Computed values

the product complex of the gas-phase ligand exchange IrF6 + Al(N(CH3)2)3 → Ir(N(CH3)2)F5 + Al(N(CH3)2)2F, quartet by ωB97X-D3(BJ) (remark: spin-contaminated) => Al-F distance (bond that the reaction forms) 1.71 Å, Al-F Mayer bond order (bond that the reaction forms) 1.07
reactant complex (RC) for the ligand-exchange reaction IrHF5 + AlH3 → IrH2F4 + AlH2F in the gas phase, quartet electronic state by ωB97X-D3(BJ) => Al-F distance (bond that the reaction forms) 1.78 Å, Al-F Mayer bond order (bond that the reaction forms) 0.72
the transition state of the gas-phase ligand exchange AlHF2 + SiH4 → AlH2F + SiH3F, singlet path by ωB97X-D3(BJ) => Al-F distance (breaking bond) 1.80 Å, Al-F Mayer bond order (breaking bond) 0.61, Si-H distance (breaking bond) 1.74 Å, Si-H Mayer bond order (breaking bond) 0.45, Al-H distance (forming bond) 1.68 Å, Al-H Mayer bond order (forming bond) 0.50
complex of TiH2F2 with AlH2F formed when TiHF3 and AlH3 exchange ligands in the gas phase, spin-zero state by ωB97X-D3(BJ) => Al-F distance (bond that the reaction forms) 1.82 Å, Al-F Mayer bond order (bond that the reaction forms) 0.58